When Ti2ZrSSe5 (P3m1, trigonal) is calculated with r2SCAN+D3(BJ), the volumetric mass density is 5.017 g/cm^3, the ⟨dNN⟩ is 2.568 Å, the a is 3.605 Å, the unit cell dimension c is 18.05 Å and the mean bond length between the Ti site and its 6 nearest neighbours is 2.538 Å.
When Pd2Nb3 (I4/mmm, tetragonal) is calculated with PBEsol, the min. optical phonon freq. at Γ (imag. as negative) is 81.59 cm⁻¹.